Computed values

## In-As bond breaking by acid hydrolysis (H3O⁺, aqueous) in the In(OH)2(H2O)-AsH2 cluster model of InAs, with 3 extra water molecules treated explicitly, 1 mol L⁻¹ etchant, via hydrolysis
ωB97M-V/SMD//B3LYP-D4 results
remark: this method missed its lab check; the metal has fewer neighbors than in many solids, so may react far more easily than its film; the metal may hold too few waters; ωB97M-V's barriers on metals are below measured ones
common logarithm of the transition-state theory (TST) rate per bond per second in 1 molar etchant at 25 °C: -4.8

## the aqueous cleavage of the Si-C bond of SiF3-CH2F (a cluster model of a low-k film, as made or after a plasma) by acid hydrolysis with H3O⁺, 3 further explicit waters, etchant at 1 mol/L, associative path
PBE0-D3(BJ)/SMD//B3LYP-D4 results
remark: this method missed its lab check; the change with temperature is unreliable; probably too high, as the hydronium must stay beside the bond
common logarithm of the transition-state theory (TST) rate per bond per second in 1 molar etchant at 80 °C: -13.2
common logarithm of the transition-state theory (TST) rate per bond per second in 1 molar etchant at 160 °C: -10.4

## aqueous cleavage of the Si-O bond of Si-OH at a bridgehead of the cage Si(OSiH2O)3SiH (a cluster model of SiO2) by water, associative route in pure H₂O, 3 explicit waters in addition to the reactants
LC-ωPBE-D3(BJ)/SMD//B3LYP-D4 results
remark: this method missed its lab check; the change with temperature is unreliable
log10 of the per-bond transition state theory rate in s⁻¹ at 80 °C in pure H2O: -1.2
log10 of the per-bond transition state theory rate in s⁻¹ at 160 °C in pure H2O: -0.5

## wet chemical oxidation of the Ge-Si bond in SiGe (cluster model Ge(SiH3)(OH)F-SiH3) by HO2⁻ in water, explicit solvation by 3 extra waters, 1 molar etchant, oxidation in more than one elementary step
ωB97M-V/C-PCM//B3LYP-D4 results
remark: this method missed its lab check; the change with temperature is unreliable; ωB97M-V's barriers for Ge and SiGe are far above those from measured etch rates
common logarithm of the transition-state theory (TST) rate per bond per second in 1 molar etchant at 80 °C: 5.5

## reaction of Si(OSiH3)(SiH3)2-H with water, assisted by H3PO4, in aqueous solution that breaks the Si-H bond (a cluster representing silicon's native oxide), plus 3 explicit H2O, etchant conc. 1 M, proceeding associatively
ωB97M-V/C-PCM//B3LYP-D4 results
remark: this method missed its lab check; the change with temperature is unreliable
common logarithm of the transition-state theory (TST) rate per bond per second in 1 molar etchant at 80 °C: -5.9
common logarithm of the transition-state theory (TST) rate per bond per second in 1 molar etchant at 160 °C: -4.4

## attack of aqueous OH⁻, accompanied by N(CH3)4⁺, that breaks the Ge–Ge bond of the Ge cluster model GeH(GeH3)2-GeH3, 3 more waters included explicitly, 1 mol dm⁻³ etchant with its components already associated, proceeds directly with no adduct
ωB97M-V/C-PCM//B3LYP-D4 results
remark: this method missed its lab check; the change with temperature is unreliable; ωB97M-V's barriers for Ge and SiGe are far above those from measured etch rates
common logarithm of the transition-state theory (TST) rate per bond per second with 1 molar pre-associated etchant at 80 °C: -3.1

## Si(SiH3)2(OH)-H + H2O (aqueous Si–H cleavage, NH3-assisted, Si cluster model), plus 3 explicit H2O, etchant conc. 1 M, proceeding associatively
PBE0-D3(BJ)/SMD//B3LYP-D4 results
remark: this method missed its lab check; the change with temperature is unreliable; rough, as its top isn't a saddle
common logarithm of the transition-state theory (TST) rate per bond per second in 1 molar etchant at 80 °C: 1.3

## the aqueous oxidation of the Si-As bond of SiH2(OH)-AsH2 (a cluster model of arsenic-doped silicon) by H2O2 with F⁻, 3 further explicit waters, etchant at 1 mol/L, its parts already together, multistep oxidation
ωB97M-V/C-PCM//B3LYP-D4 results
remark: this method missed its lab check; the change with temperature is unreliable
common logarithm of the transition-state theory (TST) rate per bond per second with 1 molar pre-associated etchant at 80 °C: 3.1